First-principles data

Within HSE06-D3(BJ)//r2SCAN+rVV10, the reaction MoCl5 → MoCl4* + Cl* at a full inhibitor layer of 1-octanethiol (bound by OctSH + OH* → C8H17S* + H2O; 4.5 per nm²), less one molecule per cell, on a-Al₂O₃ with a surface OH coverage of 7.2 per nm² (lateral cell area: 1.11 nm²) (remark: not checked against measurements; from a constrained structure, not a true saddle; one patch of a glass that a learned potential made; the slab has a lower form) is found to have a transition-state energy (relative to the separated reactants) of -0.28 eV, an activation barrier (from the adsorbed state) of 1.35 eV and a shift of the transition-state energy by the inhibitor (inhibited less uninhibited surface, each at its best site) of 1.68 eV.

The reaction O-H* + Ru(EtCp)2 → O-Ru(EtCp)* + EtCpH (Ru(EtCp)2 = bis(ethylcyclopentadienyl)ruthenium) at a full inhibitor layer of (dimethylamino)trimethylsilane (bound by SiMe3(NMe2) + H* → SiC3H9* + C2H7N; 2.5 per nm²) on OH-terminated α-cristobalite SiO₂(101) (single silanols, 4.9 OH/nm²) (lateral cell area: 1.63 nm²) was studied in optB88-vdW//r2SCAN+rVV10 (remark: not checked against measurements; a higher saddle may lie on the way), where its transition-state energy (relative to the separated reactants) equals 2.80 eV and its activation barrier (from the adsorbed state) equals 3.64 eV.

Within r2SCAN+rVV10, the reaction Ru(EtCp)(dmpd) → C14H19Ru* + H* (by C-H scission; Ru(EtCp)(dmpd) = (2,4-dimethylpentadienyl)(ethylcyclopentadienyl)ruthenium) at a full inhibitor layer of butylphosphonic acid (bound by BuPO3H2 → PC4H10O3* + ½ H2; 5.7 per nm²), less one molecule per cell, on clean Ru(0001) (lateral cell area: 1.57 nm²) (remark: not checked against measurements; a higher saddle may lie on the way; an unconfirmed saddle; the reference layer relaxed to a lower form) is found to have a transition-state energy (relative to the separated reactants) of 2.65 eV, an activation barrier (from the adsorbed state) of 3.23 eV and a shift of the transition-state energy by the inhibitor (inhibited less uninhibited surface, each at its best site) of 4.30 eV.

The etch step (*N)2GeF2 + HF(g) + H2O(g) → (*N)GeF3···*NH + H2O(g) (HF adding across the Ge-N back bond, with H2O as the proton's relay; once the site has reacted with 1 HF; Ge in place of the reacting Si atom; the site also has a dative bond to *NH2) on β-Si3N4(0001) with 6.0 NH2 and 6.0 NH per nm² (1.50 nm² cell) was studied in r2SCAN+rVV10 (remark: this method missed its lab check on barriers), where its transition-state energy (relative to the separated reactants) equals -0.67 eV and its reverse barrier (from the adsorbed products) equals 0.63 eV.

Within r2SCAN+rVV10, the reaction [C5H7O2]* + Ta(NMe2)5 → NMe2* + [C5H7O2]Ta(NMe2)4* (Ta(NMe2)5 = pentakis(dimethylamido)tantalum) at a full inhibitor layer of acetylacetone (enol) (bound by Hacac → C5H7O2* + ½ H2; 2.7 per nm²), less one molecule per cell, on clean W(110) (lateral cell area: 1.48 nm²) (remark: not checked against measurements; from a constrained structure, not a true saddle) is found to have a transition-state energy (relative to the separated reactants) of 2.22 eV and an activation barrier (from the adsorbed state) of 3.33 eV.

The reaction O-H* + MoCl5 → O-MoCl4* + HCl at a full inhibitor layer of aniline (bound by aniline + OH* → C6H6N* + H2O; 2.3 per nm²), less one molecule per cell, on hydroxylated monoclinic ZrO2(-111), with 4.5 bridging OH per nm² (1.33 nm² cell) was studied in r2SCAN+rVV10 (remark: not checked against measurements; its electronic state is in doubt), where its transition-state energy (relative to the separated reactants) equals -2.01 eV, its activation barrier (from the adsorbed state) equals 0.68 eV and its shift of the transition-state energy by the inhibitor (inhibited less uninhibited surface, each at its best site) equals 0.08 eV.

Within r2SCAN on r2SCAN+rVV10 geometries, the reaction Si-N + NH3 → Si-NH2 + H-N of one molecule with one Si-N bond in hydrogenated amorphous silicon carbonitride (SiCN:H) with 21% H (modelled as Si46N32C26H28) (mean over 3 typical bonds) (remark: barely checked against measurements; the glass is a bond-switching model; this glass's gap and easiest reactions may be those of defects; probably about 0.2 eV too low, to judge by coupled cluster on molecules; many such bonds gave no path; at some sites the attacked bond doesn't fully break; at some sites the search may have missed a lower form; at some sites a higher saddle may lie on the way) is found to have a transition-state energy (relative to the free gas and the empty glass) of 2.86 eV.

The reaction [C2H5O]* + HfCl4 → Cl* + [C2H5O]HfCl3 at a full inhibitor layer of ethanol (bound by EtOH → C2H5O* + ½ H2; 6.7 per nm²), less one molecule per cell, on bare TiN(100) slab (lateral cell area: 1.78 nm²) was studied in rev-vdW-DF2//r2SCAN+rVV10 (remark: not checked against measurements; from a constrained structure, not a true saddle; the constraint may raise the top; the products lie above the transition state), where its transition-state energy (relative to the separated reactants) equals 0.03 eV.